Computed values

Task: estimate the AM05 result for CoPdNi2N (space group P4/mmm) (remark: not the ground state).
Answer: net moment 0.00 μB per atom

Q: What does PET-OMat-S (machine-learned potential) give for B7N6Sb (space group R3m, rhombohedral)?
A: The volume is 7.5 Å³ per atom.

Task: estimate the DFT-PBEsol result for InGeBi (space group Cm).
Answer: volume 24.9 Å³ per atom

Task: estimate the DFT-PBEsol result for Se5Sn4Sr (space group Immm, orthorhombic) (uniaxial strain ∥ [010]: -1%).
Answer: energy relative to the unstrained cell 1.198 meV/atom and uniaxial stress, positive in tension -1.439 GPa

Task: estimate the DFT-r2SCAN result for BrCl3Fr6H2 (space group Cm, monoclinic) ((100) in-plane biaxial strain of +1.5%).
Answer: volume 43.7 Å³ per atom

Q: What does DFT-HSE06 give for KNaLi2Be4P4 (space group C2/m)?
A: The mean distance from Na to its 12 nearest neighbours is 3.240 Å and the mean distance from K to its 12 nearest neighbours is 3.253 Å.

Task: estimate the DFT-PBEsol result for AlC2MgV4 (space group P-6m2, hexagonal).
Answer: energy of formation -0.44 eV per atom

Task: estimate the DFT-HSE06 result for RuGe2 (space group C2/m) (remark: without LO-TO splitting).
Answer: top optical phonon 349 cm⁻¹

Task: estimate the DFT-r2SCAN result for RbICl2 (space group P63/mmc).
Answer: mean electron mass 1.08 electron masses

Task: estimate the DFT-r2SCAN result for Cd2Pb3S5 (space group R-3m, rhombohedral).
Answer: lattice constant a 4.072 Å, lattice constant c 50.02 Å, density 6.982 g/cm³ and mean distance to the nearest neighbour 2.844 Å

Q: What does PET-OMat-S (machine-learned potential) give for CoMn2Zn (space group P4mm, tetragonal) ((100) in-plane biaxial strain of -1.5%) (remark: without LO-TO splitting)?
A: The top optical phonon is 246 cm⁻¹.

Q: What does DFT-PBEsol give for Ga2TaTi4V (space group I4/mmm, tetragonal) ((001) in-plane biaxial strain of -1%)?
A: The volume is 15.4 Å³ per atom.

Task: estimate the r²SCAN+rVV10 result for AsHf4N2Sn (space group P-6m2, hexagonal).
Answer: energy of formation -1.31 eV per atom

Experimentally, unstrained Pt (Fm-3m) has a resistivity of 10.7 μΩ cm (bulk value).
Q: What does DFT-r2SCAN give for face-centered cubic Pt (ε_biax = +2.25% in the (111) plane, all other strains zero)?
A: The resistivity at 300 K is 13.8 μΩ cm.

Q: What does PET-OMAD-S (machine-learned potential) give for rhombohedral CNi3 ((10-10) in-plane biaxial strain of +1%) (remark: without LO-TO splitting)?
A: The top optical phonon is 704 cm⁻¹.

Task: estimate the PBEsol+SOC result for MnPt2 (space group Immm, orthorhombic) (remark: not the ground state).
Answer: net moment 1.21 μB per atom

Task: estimate the DFT-HSE06 result for K3LiO2 (space group Pn-3m) (remark: doubtful: the cell and its end members may not have kept one structure).
Answer: energy of mixing from Li2O and K2O in the Fm-3m structure 260.4 meV/atom

Task: estimate the PBEsol0 result for Cu2O3 (space group Fdd2, orthorhombic).
Answer: volume 9.6 Å³ per atom

Task: estimate the DFT-r2SCAN result for GaPS2Se2 (space group P1, triclinic).
Answer: lowest optical phonon at the zone centre (negative if imaginary) 72.46 cm⁻¹, mean electronic relative permittivity 5.771 and long-wavelength refractive index (mean over directions) 2.402

Task: estimate the SevenNet-l3i5 (machine-learned potential) result for AlN4Sc3 (space group I4/mmm, tetragonal).
Answer: volume 10.9 Å³ per atom

Task: estimate the DFT-r2SCAN result for Al5N6Sc (space group P3m1, trigonal) ((0001) in-plane biaxial strain of +3%) (remark: without LO-TO splitting).
Answer: top optical phonon 836 cm⁻¹

Measurements on AlSb (F-43m) find a = 6.136 Å (zincblende, 298 K) and a density of 4.3 g/cm³.
Q: What does DFT-r2SCAN give for zinc-blende AlSb?
A: The lattice constant a is 6.177 Å, the density is 4.191 g/cm³, the mean distance to the nearest neighbour is 2.675 Å and the mean distance from Al to its 4 nearest neighbours is 2.675 Å.

Q: What does DFT-PBEsol give for GaLuNb2O8 (space group Cm, monoclinic)?
A: The transverse speed of sound in a polycrystal is 2.839 km/s and the elastic Debye temperature is 399.4 K.

Q: What does DFT (LDA) give for BaCu2 (space group P6/mmm, hexagonal)?
A: The volume is 22.6 Å³ per atom.